HSE06 hybrid DFT gives a Cd1 Hg4 Se2 Te3(11-20) slab (space group R3m) (t_film = 9.0 Å) (remark: doubtful: the cells may differ in a second way, such as a distortion that only some of them made, so their differences needn't come from the stated change) an electron affinity of 4.2 eV.
HSE06 hybrid DFT gives a neutral missing Cu atom in Cu1 Hf1 Pd1 (space group P4/nmm) (24-atom host supercell, chemical potentials taken from the elemental phases) (remark: doubtful: it includes the strain energy of another functional's geometry) a formation energy of 1.5 eV.
vdW-DF2 predicts that an Au4 Mg3 Zn1(1 1 0) slab (space group P4/mmm) (t_film = 11.5 Å) has a calculated band gap of 0.0 eV.
r2SCAN meta-GGA predicts that a Ca1 Mg1 P1(1 0 0) slab (space group I4/mmm) (t_film = 8.2 Å) has an electron affinity of 3.0 eV.
r2SCAN meta-GGA predicts that a Mg3 Rh2 Ru1 Sn3(10-10) slab (space group P-62m) (t_film = 13.0 Å) has a mean distance to the nearest neighbour of 2.690 Å, a distance between the film's outermost nuclei of 11.52 Å and a shortest distance between two atoms of 2.610 Å.
HSE06 hybrid DFT gives Ga1 Pd1 Y1 (space group Pnma) a density of states within about 0.4 eV of the Fermi level of 0.474 states/eV per atom.
GGA-PBEsol gives Mg6S5Se (space group C2/m) a formation energy of -1.5 eV/atom.
PBEsol+DMFT gives Ta2 Ti1 W4 (space group C2/m) a largest lasting moment of a d shell in the paramagnet of 0.106 μB, a largest instantaneous moment of a d shell of 1.597 μB and a mass enhancement of the quasiparticles of 1.032.
rVV10 predicts that a neutral W-on-S antisite defect (site 5 of 6) in S3 Ta1 Te1 W1 (space group P1) (24 atoms/cell) has a density of states within about 0.4 eV of the Fermi level of 0.349 states/eV per atom.
HSE06 hybrid DFT gives a Tl dopant on a Si site (site 3 of 3) in orthorhombic BaSi2 (space group Pnma) (1 out of 16) a calculated widest gap near the Fermi level of 0.345 eV, a calculated gap between filled and empty levels of 0.345 eV, a net spin moment of the cell of 1 μB and a largest spin moment on one atom of 0.118 μB. As measured, undoped BaSi2 (Pnma) has a band gap of 1.3 eV.
r2SCAN meta-GGA gives an As dopant on a S site (site 2 of 4) in Bi4 S7 Sn1 (space group P-3m1) (1 out of 21) (remark: doubtful: it includes the strain energy of another functional's geometry) a substitution energy of 1.2 eV.
PET-MAD-S 1.6 (machine-learned potential) predicts that S4 Sc1 Y4 (space group I4/m) has a formation energy of -2.0 eV/atom.
HSE06 hybrid DFT gives the (10-11) surface of Mn3Ge (space group P63/mmc) (15.0 Å film) a density of states within about 0.2 eV of the Fermi level of 0.373 states/eV per atom, a spin polarisation near the Fermi level of -16.39 % and a largest spin moment on one atom of 3.850 μB.
HSE06 hybrid DFT predicts that a Sn dopant on a Mg site (next to 2 Ga, 8 Mg and 2 Zn) in Ga1 Mg6 Zn1 (space group Fmmm) (1 out of 24) has a density of states within about 0.4 eV of the Fermi level of 0.344 states/eV per atom.
vdW-DF2 predicts that the (010) surface of MoNiP (space group Pnma) (10.9 Å film) has a density of states within about 0.2 eV of the Fermi level of 0.631 states/eV per atom.
HSE06 hybrid DFT gives the (101) surface of ZrGeO4 (space group I41/a) (13.3 Å film) a calculated smallest direct gap of 5.326 eV.